Computed values

| Crystal | Case | Theory | Remark | Binding energy (positive if bound) relative to interstitial H 4.9 Å into the amorphous InGa3Zn2O8 (Fermi level at mid-gap of amorphous InGa3Zn2O8) [eV] |
|---|---|---|---|---|
| defect complex of W_Ga and H near the interface of amorphous HfO2 on amorphous InGa3Zn2O8 | 1.5 Å from interface 1 on the amorphous InGa3Zn2O8 side | r²SCAN | one site in one model; includes a wider rearrangement of the stack; binding against interstitial H probably comes from the glass's unlike sites, not an attraction; not checked against measurements | 0.54 |